compound	system	functional	remark	activation barrier from the adsorbed reactant [eV]
reaction Ru(EtCp)(dmpd)* → Ru(EtCp)* + dmpd* on Ru(0001) precovered with 1.3 dmpd per nm²	1.59 nm² cell, dmpd: 2,4-dimethylpentadienyl	r²SCAN+rVV10//rev-vdW-DF2	the same calculation in rev-vdW-DF2 missed its lab check on clean surfaces' barriers; only an estimate, as no saddle converged	1.07
surface reaction cyclo[CCH2CH(O)CHCHCH](ads) → cyclo[CCHCH(O)CHCHCH](ads) + H(ads) on Mo(110)	-	r²SCAN+rVV10//rev-vdW-DF2	the same calculation in rev-vdW-DF2 missed its lab check	0.51